Calculated properties

With PET-MAD-S 1.6 (machine-learned potential), we obtain for a (111)-oriented surface of Mg₃Bi (Pm-3m, #221) (10.5 Å film) a surface energy of 0.48 J/m2.

Calculations on BaSrZrSnO₆ (F-43m, #216) with rigid-ion Morse (force field) (remark: doubtful: the cell and its end members may not have kept one structure) yield an energy of mixing from Ba2ZrSnO6 and Sr2ZrSnO6 in the Fm-3m structure of 2.125 meV/atom.